Computed values

HSE06 ΔSCF on r²SCAN geometries predicts that an O atom (of a hydroxyl; neighbours In at 2.23 Å (which has 5 O), In at 2.31 Å (6 O), In at 2.34 Å (3 O); H at 0.977 Å; 0.98 Å from the defect) at interstitial H (charge -1; as a hydroxyl; nearest metals In at 2.5 Å, In at 2.5 Å, In at 2.6 Å, Zn at 2.9 Å and Ga at 3.1 Å) in InGaZnO<sub>4</sub> (amorphous) (remark: a learned potential made the glass; metals trap two of the electrons, and in HSE06 such forms are almost never as stable as charge +1; includes a lasting rearrangement of the glass; without the cell's charged background, about 0.2 eV higher per unit of positive charge) has an O 1s XPS binding energy shift vs. the mean over O atoms in the defect-free film of 1.94 eV.